Simulation summary

When the (105) tetragonal BiPt2Y5 surface [I4/mcm] is calculated with DFT (r2SCAN), the surface energy is 0.99 J/m2.

We ran r2SCAN+rVV10 on the (100) orthorhombic CuAsTe surface [Pnma] and found that its surface energy is 0.50 J/m2.